Simulation summary

| compound | space group | system | theory | remark | surface energy per unit area [J m⁻²] |
|---|---|---|---|---|---|
| rock-salt MnO | #225 | (110) facet, slab thickness = 9.4 Å | DFT (PBE) | not the ground state | 1.11 |